Calculated properties

We ran r2SCAN+rVV10 with HSE06 band edges on P63/mmc C(0001) on F-43m CdSe(110) (remark: this method failed a lab check: a barrier's change between two metals on one substrate) and found that its electron barrier is -0.06 eV and its hole barrier is 1.45 eV.
When cubic GaP(110) covered by δ-NbN(100) is calculated with r2SCAN+rVV10 with HSE06 band edges (remark: this method failed a lab check: a barrier's change between two metals on one substrate), the electron barrier is 1.42 eV and the hole barrier is 0.79 eV.
We ran r²SCAN on GaN(0001) covered by RhAs and found that its interface energy is 1.16 J/m².
When Fm-3m TaC(100) on R-3m LaCuO2(01-12) is calculated with r2SCAN+rVV10 with HSE06 band edges (remark: this method failed a lab check: a barrier's change between two metals on one substrate), the electron barrier is 1.12 eV and the hole barrier is 2.69 eV.
When Mo(110)/4H-SiC(0001) interface with Al on the Si site (1.22×10¹⁴ per cm²) is calculated with HSE06 (remark: a lone dopant may differ; an idealized interface; the same calculation in r2SCAN failed its lab check on Si and Ge), the energy relative to the main interface site (in place of Si, in the interior of 4H-SiC) is 1.18 eV and the energy relative to the main interface site (in place of Si, in the third atomic layer of 4H-SiC) is 0.00 eV.
We ran r2SCAN with HSE06 band edges on Y3Si5 on diamond(111) (remark: this method failed its lab check) and found that its electron barrier is 4.01 eV and its hole barrier is 1.29 eV.
We ran r2SCAN+rVV10 on a vertical MgPSe3/SiH heterostructure of monolayers and found that its binding energy is 8.14 meV/Å², its spacing is 2.821 Å and its interface dipole is -0.012 eV.
When the mullite-type Bi2Al4O9(010)/orthorhombic Sb2Se3(100) heterojunction is calculated with r2SCAN+rVV10 with HSE06 band edges, the valence offset (film less substrate) is -1.30 eV and the conduction offset (film less substrate) is 1.22 eV.